Calculated properties

crystal & space group & case & theory & remark & result \\
\hline
R3m InGaZnO4 with 11.1% of the Zn atoms replaced by Re (1.4×10²¹ cm⁻³) & - & crystal with Ga and Zn in separate layers, neutral periodic doping, lattice not relaxed after doping (undoped r2SCAN), site symmetry 1, without SOC & TASK on r²SCAN geometries & not checked against measurements; another form is close in energy, and other methods may prefer it; one dopant per cell can't show mixed charge states & free electrons per dopant 1 \\
CdTe & - & Pd(i) & r²SCAN+rVV10 & the spin is unsure; a lower state may be missing & no. of unpaired e⁻ (charge +1) 1; no. of unpaired e⁻ (charge 0) 0.0; m_loc(Pd), q = +1, PAW-sphere projection 0.26 Bohr magnetons \\
the gas-phase oxidative addition PtCl2(CO) + H2S → PtH(SH)Cl2(CO) & - & - & r²SCAN-D4//ωB97X-D3(BJ) & the same calculation in ωB97M-V missed its lab check on transition metals' reaction enthalpies; a species has a lower, rearranged form & H(products) − H(reactants) at 298 K -37.8 kJ mol⁻¹ \\
O vacancy near the interface of a-HfO2 on ML WSe2 & - & within a-HfO2, 3.2 Å beyond interface 1, first shell of 3 Hf & HSE06+D3(BJ) & one site in one model; shallow levels aren't counted; a nearby site is lower; a lower state of another sort isn't counted; the defect moves or rebonds away from this site; a lower structure may be missing & charge state of lowest formation energy for EF at the WSe2 monolayer VBM 2 e; equilibrium charge state (EF at the 1L-WSe2 CBM) 0.00 e \\
rutile TiO2 & P4_2/mnm & Os(Ti), charge +3, spin 1/2, about D2h symmetry, nucleus: Ti with 6 O at 1.85 to 2.07 Å, 3.07 Å from the atom with the most spin, mean of 2 alike & HSE06 & hardly checked against measurements for such a metal & ⁴⁷Ti principal hyperfine coupling constant (smallest in magnitude) -10.1 MHz; intermediate-magnitude principal value of the ⁴⁷Ti hyperfine tensor -11.3 MHz; ⁴⁷Ti hyperfine matrix eigenvalue with the largest absolute value -15.6 MHz; core spin-polarisation contribution to the ⁴⁷Ti Fermi contact term 0.30 MHz \\
hydroxylated (101) face of α-cristobalite SiO2 with 4.9 OH nm⁻² present as single silanols & - & band of the torsion of OH bonded to Zr (one mode per cell) at the reacting site after the step Zr-O-H* + Hf(NMe2)4 → Zr-O-Hf(NMe2)3* + HNMe2 (earlier: ZrCl4 binds at O-H and loses Cl as HCl, then H2O replaces the grafted group's Cl with OH, releasing HCl (three times)), cell area 1.6 nm² & rev-vdW-DF2 & such values missed their lab check in r2SCAN+rVV10; the product may have lower forms; less sure, as it couples to atoms that were held & harmonic wavenumber 338 cm^-1 \\
the reaction Cu(P(CH3)3)(acac)* → Cu(P(CH3)3)* + acac* on Al-terminated θ-CuAl2(001) precovered with 8.2 O per nm² & - & 1.83 nm² cell, acac: acetylacetonate & harmonic transition-state theory on optB88-vdW//rev-vdW-DF2 & the same calculation in rev-vdW-DF2 missed its lab check on clean surfaces' barriers; the layer has a lower arrangement that the search missed; the saddle has no imaginary mode on a rigid slab; the surface itself rearranges; counts from the reactant's rearranged layer; the search may have missed a lower arrangement of the layer; any barrier to entering the layer is left out; the saddle is mainly another motion than the bond's breaking & log10 of the reactive sticking probability at 300 °C, assuming no blocking by the layer 0.0 \\
MFM capacitor at V = 0 (film: Pca21 Hf0.5Zr0.5O2 (001), both electrodes: TiN (111) with Ti termination) & - & 8 cation planes thick, ordered alloy, rock-salt TiN strained to fit the film, abrupt single-domain model, polarization counted from cubic fluorite, with V in place of all the outermost cations and 1/2 O added for each outermost cation at its top interface, polarized away from the top interface & PBEsol on r²SCAN+rVV10 geometries & not checked against measurements; some inner layers became distorted; sensitive to spin; the reference film became distorted at an interface & shift in the top-electrode electron injection barrier, referenced to the stoichiometric interface 1.11 eV \\
adsorbate-free amorphous InGaZnO4 & - & reaction ZrCl4 → ZrCl3* + Cl* (dissociative adsorption), 1.16 nm² supercell & HSE06-D3(BJ)//r²SCAN+rVV10 & r2SCAN+rVV10 missed its lab check on barriers; one patch of a glass that a learned potential made & forward barrier from the adsorbed state 0.46 eV; TS energy relative to isolated reactants -3.40 eV; energy barrier in the reverse direction 0.09 eV \\
[Ce(C2H7O7P2)(H2O)6]²⁺(aq) ⇌ [Ce(C2H6O7P2)(H2O)6]⁺(aq) + H⁺(aq) & - & ligand, in any protonation state: 1-hydroxyethane-1,1-diphosphonate & PBE0-D3(BJ)/SMD//B3LYP-D4 with 12 explicit outer waters & the same calculation in ωB97M-V/SMD missed its lab check; the method's mean absolute error on like measurements is 2.2 log units & dissociation constant (pKa, 25 °C) -1.3 \\
reaction HCOOH* → HCO* + OH* on Ir(211) precovered with 1.6 (MeCp) per nm² & - & surface cell area 1.82 nm² & harmonic transition-state theory on rev-vdW-DF2 & this method missed its lab check on clean surfaces' barriers; any barrier to entering the layer is left out & log10 of the reactive sticking probability at 300 °C, assuming no blocking by the layer -0.1 \\
dissociation of Si3H8* into SiH3SiHSiH3* and H* on the Si-terminated NiSi2(111) surface precovered with 15.6 Si atoms/nm² & - & surface cell area 1.15 nm² & r²SCAN+rVV10//rev-vdW-DF2 & the same calculation in rev-vdW-DF2 missed its lab check on clean surfaces' barriers & reaction barrier measured from the adsorbed reactant 0.71 eV; saddle-point energy with respect to the gaseous reactant 0.26 eV \\
tetragonal NbP & I4_1md & freestanding 0.67 nm thick membrane with (100) surface orientation, made, 4-atomic-layer slab, ordered O adsorption on the top side at a coverage of 2.6 × 10¹⁴ atoms/cm², conduction along [010] at 300 K & RPBE on rescaled r²SCAN geometries & not checked against measurements; functionals differ widely on its moments & ballistic conductance per unit width G/W 2.41 G₀/nm; specific ballistic conductance Gb/A 0.277 ×10¹⁵ S/m²; ballistic conductance per unit area normalised by its bulk value 4.46; fraction of bulk conductivity at the same constant scattering time 2.28; ballistic conductance relative to the clean film along the same crystal direction 0.589 \\
gas-phase reaction Ru(Me-amd)3 + H2O → Ru(OH)(Me-amd)2 + HMe-amd & - & Me-amd: N,N'-dimethylacetamidinato & transition-state theory on ωB97M(2)//PBE0-D3(BJ) & not checked against measurements; the saddle lies below the separated products; the barrier from the reactants' complex may be much higher & decadic logarithm of the rate per molecule (s⁻¹) at T = 200 °C with 100 Pa of the co-reactant -1.9; decadic logarithm of the rate per molecule (s⁻¹) at T = 300 °C with 100 Pa of the co-reactant 0.2; decadic logarithm of the rate per molecule (s⁻¹) at T = 400 °C with 100 Pa of the co-reactant 0.6 \\
Hf0.5Zr0.5O2 (polar orthorhombic, No. 29) doped with Al on 6.25% of cation sites and F on 3.12% of anion sites & - & mechanically free, single Hf15Zr15Al2O62F2 SQS, monodomain, long axis as 1, polarization as 3, sign of P taken from the fluorite reference & HSE06 & not checked against measurements & elastic stiffness C11 298 GPa; elastic stiffness C22 395 GPa; elastic stiffness C33 393 GPa; elastic stiffness C23 131 GPa; elastic stiffness C13 81 GPa; elastic stiffness C12 116 GPa \\
corundum (Al2O3) & - & nearest-neighbor La(Al)–O(i) pair, charge -2, atom: Al with 6 O at 1.77 to 2.31 Å, 3.9 Å from the defect & r²SCAN ΔSCF & such values missed their lab check, which had only other elements & Al 2p core-level shift relative to the perfect crystal -0.70 eV; initial-state Al 2p binding-energy shift with respect to the pristine crystal -0.71 eV; screening contribution to the Al 2p binding-energy shift with respect to the pristine crystal 0.01 eV \\